r2SCAN+rVV10 run on polar orthorhombic (Pca21) HfO2, clamped to the polar phase's (111) plane at +3% biaxial strain, in its own lowest orientation finished: effective coordination number of Hf = 6.6, mean bond length of Hf = 2.142 Å, effective coordination number of O = 3.3, mean bond length of O = 2.143 Å